According to BEEF-vdW against the same mixture, Sc₂Ni₂Sn in P4/mbm, No. 127 (compare: mixture) has an E(compound) − E(competing-phase mixture) in BEEF-vdW of -35 meV atom⁻¹.